r²SCAN run on PaOsSn (P-62m, hexagonal) finished: atomic volume = 21 Å^3/atom
r²SCAN run on RbAuF2 (R-3m, rhombohedral) finished: formation energy = -1.8 eV/atom
HSE06 run on lautite (CuAsS) (Pnma) finished: computed minimum direct band gap = 0.86 eV, theoretical density = 4.80 g/cm3, ΔE vs. competing phases = -42 meV/atom; vs lab value: CuAsS (lautite, Pna21): density 4.9 g/cm³
PBEsol run on SrCd2In (P4/mmm) finished: theoretical density = 6.68 g/cm3, D(EF) = 0.61 per eV per atom